Relaxed structures from a DFT study of interstitial F at the coincidence interface of C54 TiSi2(001) with N-terminated TiN(111)

They can include metastable forms and reference structures, such as a clean host or a free molecule. Learned potentials proposed many of the starting structures, and made any amorphous part.

A slab (N76Si80Ti97), relaxed in r2SCAN with the first 59 atoms held:
253
Lattice="11.873 4.1324 0 2.3153 12.3972 0 0 0 33.91" pbc="T T F"
Ti 6.746 12.921 12.448
Ti 1.578 0.713 12.522
Ti 6.043 2.951 12.542
Ti 7.681 5.336 12.515
Ti 4.798 5.538 12.549
Ti 12.162 7.48 12.549
Ti 9.275 7.725 12.517
Ti 6.421 7.929 12.505
Ti 3.5 8.15 12.505
Ti 7.993 10.312 12.549
Ti 5.175 10.5 12.481
Ti 3.167 3.127 12.57
Ti 10.599 5.1 12.567
Ti 1.856 5.755 12.616
Ti 10.864 10.109 12.579
Ti 2.295 10.737 12.608
Ti 12.488 12.507 12.615
Ti 9.603 12.75 12.583
Ti 11.27 15.127 12.567
N 4.554 2.164 13.589
N 1.678 2.338 13.645
N 10.671 6.753 13.614
N 7.794 7.007 13.595
N 2.052 7.411 13.627
N 6.182 4.607 13.705
N 6.521 9.55 13.667
N 10.901 11.841 13.749
N 5.36 12.186 13.702
N 9.073 4.479 13.825
N 9.327 9.389 13.814
N 3.772 9.729 13.78
N 8.017 12.063 13.768
N 2.46 12.357 13.805
N 9.78 14.42 13.758
N 12.162 9.112 13.855
N 12.675 14.261 13.866
N 3.288 4.793 14.218
N 4.884 7.175 14.187
Si 6.691 12.444 15.05
Si 4.202 8.616 15.145
Ti 4.228 11.303 15.128
Ti 9.151 11.1 15.164
Ti 4.386 2.995 15.349
Si 9.044 5.598 15.298
Si 4.327 5.831 15.348
Ti 6.818 7.095 15.321
Ti 11.35 15.359 15.311
Si 1.913 1.937 15.376
Si 6.701 4.378 15.406
Ti 11.506 7.205 15.37
Si 9.211 8.439 15.38
Si 6.61 9.917 15.395
Si 11.436 12.152 15.444
Si 13.279 13.705 15.445
Si 9.079 14.273 15.39
Si 11.72 4.642 15.452
Ti 1.909 7.104 15.523
Si 11.635 9.757 15.483
Si 2.072 4.324 15.581
N 0.057 0.026 6.52
N 4.558 2.206 6.512
N 1.672 2.425 6.52
N 9.057 4.37 6.523
N 6.173 4.59 6.523
N 3.288 4.813 6.53
N 10.67 6.77 6.522
N 7.788 6.981 6.512
N 4.9 7.196 6.518
N 2.019 7.417 6.543
N 12.283 9.168 6.538
N 9.408 9.379 6.518
N 6.522 9.592 6.503
N 3.632 9.807 6.517
N 11.026 11.769 6.539
N 8.145 11.99 6.509
N 5.254 12.208 6.5
N 12.634 14.158 6.536
N 9.763 14.379 6.526
Ti 3.053 1.477 7.331
Ti 12.047 5.822 7.349
Ti 9.166 6.039 7.343
Ti 6.284 6.261 7.342
Ti 7.902 8.651 7.332
Ti 5.017 8.867 7.333
Ti 9.516 11.044 7.347
Ti 6.636 11.263 7.317
Ti 3.754 11.476 7.332
Ti 8.251 13.658 7.337
Ti 7.55 3.651 7.351
Ti 4.666 3.869 7.351
Ti 1.787 4.086 7.361
Ti 3.4 6.478 7.363
Ti 10.783 8.431 7.354
Ti 2.137 9.083 7.37
Ti 12.395 10.826 7.383
Ti 11.133 13.433 7.368
Ti 12.748 15.825 7.355
N 1.559 0.751 8.874
N 6.064 2.924 8.876
N 3.172 3.152 8.881
N 10.56 5.099 8.886
N 7.687 5.311 8.88
N 4.786 5.532 8.894
N 1.904 5.752 8.906
N 12.167 7.501 8.886
N 9.288 7.712 8.881
N 6.401 7.917 8.867
N 3.519 8.138 8.885
N 10.9 10.106 8.91
N 8.028 10.321 8.867
N 5.136 10.54 8.857
N 2.256 10.748 8.89
N 12.513 12.495 8.912
N 9.646 12.714 8.892
N 6.759 12.938 8.865
N 11.266 15.103 8.9
Ti 4.561 2.233 10.019
Ti 1.671 2.424 10.043
Ti 9.066 4.371 10.035
Ti 10.677 6.762 10.037
Ti 7.778 6.968 10.024
Ti 4.896 7.191 10.023
Ti 9.405 9.376 10.03
Ti 6.518 9.588 10.017
Ti 3.638 9.8 10.036
Ti 8.146 11.988 10.008
Ti 5.249 12.2 9.985
Ti 9.764 14.391 10.037
Ti 6.174 4.596 10.07
Ti 3.294 4.816 10.069
Ti 2.022 7.401 10.095
Ti 12.289 9.165 10.065
Ti 11.026 11.773 10.091
Ti 2.378 12.409 10.06
Ti 12.65 14.152 10.068
N 6.644 11.252 11.228
N 3.058 1.486 11.259
N 7.57 3.651 11.299
N 4.665 3.881 11.309
N 1.793 4.09 11.321
N 12.067 5.813 11.29
N 9.186 6.041 11.294
N 6.273 6.252 11.291
N 3.397 6.466 11.327
N 10.784 8.451 11.299
N 7.893 8.651 11.267
N 5.026 8.847 11.255
N 2.135 9.081 11.327
N 9.498 11.059 11.322
N 3.772 11.46 11.294
N 11.129 13.45 11.332
N 8.259 13.67 11.264
N 12.772 15.82 11.328
N 12.388 10.828 11.353
Ti 3.097 9.144 17.391
Ti 7.895 9.15 17.428
Si 7.863 11.902 17.395
Ti 5.546 13.341 17.385
Ti 10.288 5.034 17.468
Ti 5.531 5.079 17.511
Si 3.237 6.423 17.544
Si 5.499 7.807 17.498
Si 10.284 10.528 17.506
Si 5.507 10.647 17.451
Si 3.061 11.855 17.457
Ti 10.244 13.3 17.451
Si 12.647 14.766 17.527
Si 0.861 2.34 17.598
Si 5.584 2.35 17.589
Si 7.854 3.649 17.567
Si 3.194 3.663 17.578
Si 7.987 6.446 17.565
Si 10.255 7.737 17.561
Ti 12.712 9.166 17.651
Si 12.583 11.849 17.688
Si 7.952 10.567 19.543
Ti 0.791 0.868 19.633
Si 10.331 6.436 19.648
Si 7.879 7.782 19.636
Ti 5.543 9.212 19.61
Ti 10.325 9.176 19.64
Si 3.196 10.55 19.606
Si 5.463 11.931 19.551
Si 10.252 11.902 19.624
Ti 7.861 13.286 19.627
Si 3.188 2.312 19.684
Si 0.821 3.577 19.739
Si 5.471 3.646 19.72
Si 10.201 3.66 19.674
Ti 3.186 5.048 19.67
Ti 7.892 5.051 19.733
Si 5.543 6.511 19.686
Si 3.156 7.777 19.661
Si 12.769 10.581 19.747
Ti 12.626 13.342 19.676
Si 10.258 14.715 19.692
Ti 6.751 11.242 21.644
Si 11.41 5.562 21.723
Si 11.587 8.642 21.708
Si 2.11 8.652 21.703
Si 9.108 9.855 21.741
Si 4.356 12.566 21.702
Si 6.522 13.833 21.715
Ti 9.108 7.092 21.796
Si 6.783 8.565 21.778
Si 4.355 9.89 21.783
Ti 11.487 11.253 21.79
Si 9.076 12.581 21.776
Ti 13.822 15.369 21.78
Ti 6.69 2.983 21.922
Si 9.105 4.379 21.897
Si 4.374 4.565 21.869
Si 2.008 5.49 21.879
Si 6.63 5.792 21.852
Si 11.428 13.999 21.857
Ti 1.954 2.908 22.032
Ti 4.307 7.155 21.989
Si 4.363 2.88 23.504
Si 11.225 7.132 23.523
Si 1.919 7.241 23.613
Si 6.964 9.967 23.81
Si 11.542 4.316 23.919
Si 6.98 4.628 23.906
Si 9.141 8.603 23.862
Si 4.859 8.89 23.949
Si 11.69 9.888 23.901
Ti 4.461 11.428 23.903
Si 11.513 12.632 23.917
Si 9.25 13.684 23.874
Si 9.1 5.75 24.032
Ti 6.846 7.269 23.999
Si 1.973 10.065 23.963
Ti 9.335 11.163 23.967
Ti 11.398 15.358 24.088
Ti 2.816 4.834 24.272
Si 1.192 2.842 25.016
Si 5.237 5.357 25.388
Ti 3.774 7.296 25.391
Ti 5.995 2.945 25.468
Si 1.107 0.492 25.744
Si 3.547 9.842 25.709
Si 7.893 12.802 25.655
Ti 10.944 8.485 25.788
Ti 13.125 12.661 25.841
Ti 10.478 5.147 26.103
Si 8.259 8.447 26.108
Ti 10.49 13.334 26.14
Ti 7.711 5.775 26.176
Si 11.191 10.894 26.363
Si 12.747 15.019 26.48
Si 8.832 10.817 26.64
Si 8.262 3.427 26.681
Si 9.573 7.098 27.456

A slab (FN76Si80Ti97), relaxed in r2SCAN with the first 59 atoms held:
254
Lattice="11.873 4.1324 0 2.3153 12.3972 0 0 0 33.91" pbc="T T F"
Ti 6.746 12.921 12.448
Ti 1.578 0.713 12.522
Ti 6.043 2.951 12.542
Ti 7.681 5.336 12.515
Ti 4.798 5.538 12.549
Ti 12.162 7.48 12.549
Ti 9.275 7.725 12.517
Ti 6.421 7.929 12.505
Ti 3.5 8.15 12.505
Ti 7.993 10.312 12.549
Ti 5.175 10.5 12.481
Ti 3.167 3.127 12.57
Ti 10.599 5.1 12.567
Ti 1.856 5.755 12.616
Ti 10.864 10.109 12.579
Ti 2.295 10.737 12.608
Ti 12.488 12.507 12.615
Ti 9.603 12.75 12.583
Ti 11.27 15.127 12.567
N 4.554 2.164 13.589
N 1.678 2.338 13.645
N 10.671 6.753 13.614
N 7.794 7.007 13.595
N 2.052 7.411 13.627
N 6.182 4.607 13.705
N 6.521 9.55 13.667
N 10.901 11.841 13.749
N 5.36 12.186 13.702
N 9.073 4.479 13.825
N 9.327 9.389 13.814
N 3.772 9.729 13.78
N 8.017 12.063 13.768
N 2.46 12.357 13.805
N 9.78 14.42 13.758
N 12.162 9.112 13.855
N 12.675 14.261 13.866
N 3.288 4.793 14.218
N 4.884 7.175 14.187
Si 6.691 12.444 15.05
Si 4.202 8.616 15.145
Ti 4.228 11.303 15.128
Ti 9.151 11.1 15.164
Ti 4.386 2.995 15.349
Si 9.044 5.598 15.298
Si 4.327 5.831 15.348
Ti 6.818 7.095 15.321
Ti 11.35 15.359 15.311
Si 1.913 1.937 15.376
Si 6.701 4.378 15.406
Ti 11.506 7.205 15.37
Si 9.211 8.439 15.38
Si 6.61 9.917 15.395
Si 11.436 12.152 15.444
Si 13.279 13.705 15.445
Si 9.079 14.273 15.39
Si 11.72 4.642 15.452
Ti 1.909 7.104 15.523
Si 11.635 9.757 15.483
Si 2.072 4.324 15.581
F 6.644 11.262 3.755
Ti 6.637 11.263 5.52
N 6.521 9.578 6.345
N 8.154 11.997 6.349
N 5.24 12.218 6.338
N 4.559 2.21 6.508
N 1.696 2.408 6.534
N 9.057 4.369 6.538
N 6.169 4.599 6.535
N 3.296 4.822 6.545
N 10.678 6.768 6.534
N 7.789 7.009 6.526
N 4.903 7.228 6.534
N 9.409 9.377 6.515
N 3.63 9.807 6.512
N 2.397 12.409 6.534
N 12.629 14.151 6.548
N 9.737 14.365 6.54
N 2.007 7.422 6.557
N 12.284 9.159 6.552
N 10.994 11.757 6.553
Ti 3.084 1.41 7.293
Ti 9.162 6.048 7.347
Ti 6.284 6.279 7.348
Ti 7.868 8.714 7.296
Ti 5.061 8.932 7.298
Ti 9.435 11.052 7.308
Ti 3.83 11.473 7.294
Ti 8.209 13.595 7.301
Ti 7.542 3.642 7.355
Ti 4.669 3.873 7.366
Ti 1.798 4.075 7.368
Ti 12.062 5.812 7.356
Ti 3.403 6.497 7.371
Ti 10.782 8.427 7.369
Ti 2.133 9.085 7.385
Ti 12.376 10.823 7.391
Ti 11.116 13.425 7.373
Ti 12.759 15.822 7.36
N 6.404 7.941 8.844
N 1.579 0.737 8.85
N 6.063 2.935 8.884
N 3.174 3.162 8.891
N 10.566 5.094 8.889
N 7.689 5.319 8.882
N 4.787 5.543 8.897
N 1.904 5.753 8.912
N 12.174 7.495 8.888
N 9.298 7.707 8.89
N 3.508 8.138 8.895
N 10.906 10.099 8.921
N 8.068 10.295 8.911
N 5.093 10.518 8.899
N 2.247 10.742 8.9
N 12.503 12.491 8.915
N 9.623 12.705 8.868
N 6.763 12.987 8.906
N 11.257 15.101 8.903
Ti 8.119 11.979 9.944
Ti 5.272 12.185 9.923
Ti 4.559 2.244 10.02
Ti 1.681 2.422 10.041
Ti 9.066 4.372 10.034
Ti 10.683 6.752 10.038
Ti 7.783 6.977 10.024
Ti 4.894 7.202 10.023
Ti 9.414 9.367 10.03
Ti 6.521 9.614 9.954
Ti 3.625 9.794 10.035
Ti 9.751 14.394 10.034
Ti 6.178 4.605 10.072
Ti 3.294 4.823 10.072
Ti 2.016 7.398 10.1
Ti 12.293 9.163 10.068
Ti 11.019 11.766 10.091
Ti 2.382 12.398 10.06
Ti 12.638 14.151 10.071
N 6.643 11.253 11.214
N 3.059 1.482 11.258
N 7.568 3.651 11.298
N 4.667 3.887 11.314
N 1.796 4.086 11.323
N 12.073 5.809 11.288
N 9.186 6.042 11.294
N 6.273 6.259 11.29
N 3.399 6.47 11.328
N 10.789 8.447 11.306
N 7.889 8.654 11.265
N 5.031 8.852 11.252
N 2.128 9.08 11.334
N 9.495 11.06 11.322
N 3.777 11.462 11.292
N 11.121 13.447 11.33
N 8.258 13.666 11.263
N 12.772 15.819 11.328
N 12.383 10.827 11.354
Ti 3.097 9.142 17.375
Ti 7.9 9.152 17.427
Si 3.059 11.848 17.445
Si 7.865 11.906 17.403
Ti 5.545 13.338 17.389
Ti 10.286 5.035 17.461
Ti 5.527 5.077 17.514
Si 3.236 6.417 17.537
Si 5.499 7.811 17.503
Si 10.285 10.535 17.512
Si 5.514 10.644 17.458
Ti 10.245 13.3 17.457
Si 12.648 14.771 17.522
Si 5.586 2.344 17.596
Si 0.861 2.351 17.589
Si 3.189 3.648 17.584
Si 7.851 3.645 17.567
Si 7.986 6.449 17.563
Si 10.255 7.732 17.559
Ti 12.715 9.176 17.662
Si 12.586 11.851 17.696
Si 7.966 10.562 19.541
Ti 0.793 0.863 19.603
Si 3.186 7.775 19.623
Si 7.88 7.785 19.636
Ti 5.539 9.218 19.631
Ti 10.323 9.166 19.633
Si 3.194 10.55 19.582
Si 5.466 11.928 19.56
Si 10.265 11.898 19.645
Si 3.211 2.284 19.718
Si 0.831 3.573 19.729
Si 5.449 3.635 19.729
Si 10.186 3.673 19.655
Ti 3.187 5.047 19.662
Ti 7.882 5.057 19.727
Si 10.333 6.421 19.652
Si 5.54 6.513 19.692
Ti 7.85 13.282 19.65
Ti 12.621 13.356 19.673
Si 10.229 14.718 19.696
Si 12.76 10.597 19.778
Si 2.143 8.65 21.628
Si 11.392 5.483 21.708
Si 11.559 8.603 21.697
Si 9.123 9.829 21.742
Ti 6.795 11.222 21.653
Si 4.277 12.538 21.677
Ti 13.774 15.337 21.742
Si 2.018 5.437 21.841
Si 6.638 5.844 21.84
Ti 9.11 7.097 21.792
Si 6.809 8.581 21.789
Si 4.355 9.985 21.811
Si 9.095 12.601 21.772
Si 6.516 13.74 21.82
Ti 6.661 3.018 21.923
Si 9.09 4.398 21.881
Si 4.357 4.588 21.903
Ti 11.498 11.249 21.886
Si 11.389 14.007 21.851
Ti 1.942 2.844 21.997
Ti 4.33 7.231 21.994
Si 11.292 7.051 23.478
Si 1.826 7.168 23.453
Si 4.274 2.856 23.565
Si 6.795 4.723 23.9
Si 9.179 8.556 23.883
Si 11.743 9.712 23.942
Si 1.977 9.76 23.852
Si 7.121 9.982 23.892
Ti 9.418 11.18 23.904
Ti 5.245 12.077 23.931
Si 9.198 13.746 23.861
Si 9.035 5.724 24.034
Ti 6.799 7.334 24.028
Ti 11.312 15.392 24.042
Si 4.881 9.216 24.062
Si 11.571 12.787 24.078
Si 13.84 16.308 24.085
Ti 2.845 4.915 24.253
Si 1.552 2.697 24.665
Ti 3.233 7.841 25.391
Si 7.49 12.856 25.436
Ti 5.936 3.074 25.486
Si 5.065 5.684 25.453
Si 3.571 10.438 25.635
Si 1.102 0.508 25.819
Ti 11.041 8.154 25.788
Ti 10.346 4.889 26.137
Si 8.29 8.259 26.093
Ti 10.131 13.074 26.133
Ti 12.857 14.379 26.112
Ti 7.609 5.578 26.159
Si 10.783 10.552 26.344
Si 8.421 10.787 26.36
Si 12.646 11.968 26.425
Si 8.354 3.184 26.648
Si 9.56 6.862 27.413

A slab (N76Si80Ti97), relaxed in r2SCAN with the first 59 atoms held:
253
Lattice="11.873 4.1324 0 2.3153 12.3972 0 0 0 33.91" pbc="T T F"
Ti 6.746 12.921 12.448
Ti 1.578 0.713 12.522
Ti 6.043 2.951 12.542
Ti 7.681 5.336 12.515
Ti 4.798 5.538 12.549
Ti 12.162 7.48 12.549
Ti 9.275 7.725 12.517
Ti 6.421 7.929 12.505
Ti 3.5 8.15 12.505
Ti 7.993 10.312 12.549
Ti 5.175 10.5 12.481
Ti 3.167 3.127 12.57
Ti 10.599 5.1 12.567
Ti 1.856 5.755 12.616
Ti 10.864 10.109 12.579
Ti 2.295 10.737 12.608
Ti 12.488 12.507 12.615
Ti 9.603 12.75 12.583
Ti 11.27 15.127 12.567
N 4.554 2.164 13.589
N 1.678 2.338 13.645
N 10.671 6.753 13.614
N 7.794 7.007 13.595
N 2.052 7.411 13.627
N 6.182 4.607 13.705
N 6.521 9.55 13.667
N 10.901 11.841 13.749
N 5.36 12.186 13.702
N 9.073 4.479 13.825
N 9.327 9.389 13.814
N 3.772 9.729 13.78
N 8.017 12.063 13.768
N 2.46 12.357 13.805
N 9.78 14.42 13.758
N 12.162 9.112 13.855
N 12.675 14.261 13.866
N 3.288 4.793 14.218
N 4.884 7.175 14.187
Si 6.691 12.444 15.05
Si 4.202 8.616 15.145
Ti 4.228 11.303 15.128
Ti 9.151 11.1 15.164
Ti 4.386 2.995 15.349
Si 9.044 5.598 15.298
Si 4.327 5.831 15.348
Ti 6.818 7.095 15.321
Ti 11.35 15.359 15.311
Si 1.913 1.937 15.376
Si 6.701 4.378 15.406
Ti 11.506 7.205 15.37
Si 9.211 8.439 15.38
Si 6.61 9.917 15.395
Si 11.436 12.152 15.444
Si 13.279 13.705 15.445
Si 9.079 14.273 15.39
Si 11.72 4.642 15.452
Ti 1.909 7.104 15.523
Si 11.635 9.757 15.483
Si 2.072 4.324 15.581
Ti 6.638 11.263 5.638
N 5.258 12.205 6.349
N 6.523 9.599 6.355
N 8.135 11.989 6.359
N 4.559 2.212 6.517
N 1.708 2.401 6.537
N 9.057 4.37 6.537
N 6.171 4.607 6.535
N 3.296 4.824 6.544
N 10.684 6.763 6.534
N 7.794 7.022 6.53
N 4.904 7.242 6.537
N 9.411 9.376 6.524
N 3.627 9.806 6.521
N 2.406 12.398 6.537
N 12.621 14.149 6.548
N 9.723 14.363 6.543
N 2.006 7.421 6.556
N 12.286 9.157 6.551
N 10.982 11.75 6.557
Ti 3.086 1.431 7.327
Ti 7.886 8.703 7.329
Ti 5.042 8.924 7.331
Ti 9.452 11.039 7.342
Ti 3.811 11.463 7.328
Ti 8.21 13.618 7.335
Ti 7.541 3.648 7.363
Ti 4.67 3.884 7.377
Ti 1.801 4.078 7.377
Ti 12.065 5.808 7.364
Ti 9.168 6.045 7.356
Ti 6.286 6.284 7.356
Ti 3.399 6.497 7.379
Ti 10.791 8.42 7.38
Ti 2.122 9.081 7.396
Ti 12.377 10.819 7.399
Ti 11.111 13.424 7.381
Ti 12.754 15.819 7.368
N 1.579 0.737 8.848
N 6.403 7.942 8.842
N 6.062 2.931 8.874
N 3.175 3.158 8.88
N 10.566 5.094 8.88
N 7.687 5.319 8.874
N 4.789 5.543 8.889
N 1.904 5.753 8.902
N 12.174 7.494 8.88
N 9.294 7.709 8.881
N 3.513 8.139 8.886
N 10.902 10.101 8.911
N 8.068 10.294 8.912
N 5.093 10.519 8.9
N 2.251 10.744 8.889
N 12.503 12.492 8.907
N 9.622 12.704 8.865
N 6.763 12.988 8.907
N 11.258 15.1 8.894
Ti 5.272 12.184 9.937
Ti 4.56 2.244 10.031
Ti 1.678 2.424 10.049
Ti 9.067 4.372 10.039
Ti 10.681 6.753 10.043
Ti 7.782 6.974 10.031
Ti 4.895 7.2 10.031
Ti 9.414 9.368 10.042
Ti 6.52 9.614 9.968
Ti 3.625 9.795 10.047
Ti 8.119 11.979 9.959
Ti 9.755 14.393 10.044
Ti 6.178 4.602 10.074
Ti 3.294 4.821 10.077
Ti 2.018 7.399 10.102
Ti 12.292 9.163 10.073
Ti 11.02 11.769 10.097
Ti 2.382 12.4 10.066
Ti 12.64 14.153 10.075
N 6.643 11.253 11.218
N 3.058 1.482 11.26
N 7.569 3.651 11.299
N 4.667 3.888 11.315
N 1.796 4.087 11.321
N 12.071 5.81 11.289
N 9.187 6.042 11.294
N 6.273 6.258 11.291
N 3.398 6.469 11.328
N 10.79 8.447 11.305
N 7.888 8.653 11.267
N 5.031 8.851 11.254
N 2.128 9.08 11.334
N 9.495 11.06 11.323
N 3.776 11.462 11.294
N 11.123 13.448 11.331
N 8.259 13.666 11.265
N 12.772 15.82 11.327
N 12.385 10.828 11.354
Ti 3.097 9.142 17.375
Ti 7.9 9.153 17.427
Si 3.059 11.848 17.445
Si 7.865 11.906 17.403
Ti 5.545 13.339 17.389
Ti 10.286 5.035 17.461
Ti 5.527 5.076 17.514
Si 3.236 6.416 17.536
Si 5.499 7.811 17.503
Si 10.285 10.535 17.512
Si 5.514 10.644 17.457
Ti 10.245 13.3 17.457
Si 12.648 14.771 17.521
Si 5.586 2.344 17.596
Si 0.862 2.352 17.59
Si 3.189 3.648 17.584
Si 7.851 3.645 17.567
Si 7.986 6.449 17.563
Si 10.255 7.732 17.559
Ti 12.715 9.176 17.662
Si 12.586 11.851 17.696
Si 7.966 10.562 19.54
Ti 0.793 0.863 19.604
Si 3.186 7.775 19.623
Si 7.88 7.785 19.636
Ti 5.539 9.218 19.63
Ti 10.324 9.166 19.633
Si 3.194 10.55 19.581
Si 5.465 11.928 19.56
Si 10.266 11.898 19.645
Si 3.21 2.284 19.719
Si 0.83 3.573 19.73
Si 5.449 3.635 19.729
Si 10.185 3.673 19.655
Ti 3.187 5.047 19.663
Ti 7.882 5.058 19.726
Si 10.333 6.421 19.651
Si 5.54 6.513 19.692
Ti 7.851 13.282 19.651
Ti 12.621 13.356 19.673
Si 10.228 14.718 19.696
Si 12.76 10.597 19.779
Si 2.144 8.65 21.627
Si 11.392 5.484 21.708
Si 11.559 8.604 21.698
Si 9.124 9.83 21.743
Ti 6.795 11.222 21.652
Si 4.278 12.537 21.677
Ti 13.774 15.338 21.74
Si 2.019 5.438 21.842
Si 6.638 5.844 21.839
Ti 9.11 7.098 21.792
Si 6.809 8.582 21.788
Si 4.356 9.985 21.81
Si 9.096 12.601 21.773
Si 6.517 13.74 21.821
Ti 6.662 3.018 21.923
Si 9.09 4.398 21.879
Si 4.358 4.588 21.903
Ti 11.499 11.251 21.886
Si 11.389 14.008 21.851
Ti 1.941 2.844 21.999
Ti 4.33 7.231 21.994
Si 11.29 7.049 23.48
Si 1.828 7.17 23.453
Si 4.274 2.856 23.566
Si 6.794 4.724 23.9
Si 9.179 8.556 23.882
Si 11.747 9.713 23.941
Si 1.976 9.765 23.852
Si 7.123 9.983 23.89
Ti 9.421 11.18 23.906
Ti 5.251 12.079 23.931
Si 9.2 13.746 23.862
Si 9.034 5.725 24.031
Ti 6.799 7.335 24.027
Ti 11.313 15.393 24.041
Si 4.883 9.216 24.059
Si 11.573 12.788 24.079
Si 13.837 16.314 24.079
Ti 2.845 4.916 24.254
Si 1.55 2.698 24.668
Ti 3.235 7.842 25.391
Si 7.494 12.857 25.44
Ti 5.937 3.075 25.486
Si 5.065 5.685 25.454
Si 3.575 10.436 25.631
Si 1.102 0.503 25.817
Ti 11.037 8.161 25.788
Ti 10.347 4.897 26.131
Si 8.288 8.264 26.093
Ti 10.136 13.08 26.135
Ti 12.862 14.387 26.113
Ti 7.61 5.582 26.158
Si 10.789 10.558 26.345
Si 8.428 10.791 26.365
Si 12.651 11.977 26.429
Si 8.357 3.189 26.648
Si 9.559 6.867 27.413
